Computed values

the reaction Ru(MeCp)2* + O* → Ru(cyclo[C(CH2)CHCHCHCH])(MeCp)* + OH* on Ru(0001)
functional: rev-vdW-DF2
remark: this method puts whole depositions too far uphill
ΔEr (each adsorbed species calculated separately): -1.23 eV

clean Mo(110), reaction Hf(NMe2)4 → C8H23HfN4* + H* (by C-H scission; Hf(NMe2)4 = tetrakis(dimethylamido)hafnium) at a full inhibitor layer of butanal (bound by butanal → C4H7O* + ½ H2; 5.9 per nm²), less one molecule per cell,, 1.54 nm² of surface per supercell
functional: rev-vdW-DF2//r²SCAN+rVV10
remark: not checked against measurements; a product has no bond to the surface, and might desorb
ΔE_rxn (separated reactants → adsorbed products): 0.50 eV